Simulation summary

| formula | space group | theory | wavenumber of the lowest-lying optical phonon at the Brillouin zone centre (negative if imaginary) [cm^-1] | average ε∞ | n_avg (long-wavelength limit, mean over directions) |
|---|---|---|---|---|---|
| monoclinic strontium titanium tin oxide (Sr2TiSnO6) | #12 | r2SCAN+D3(BJ)-ATM | 51.65 | 4.530 | 2.128 |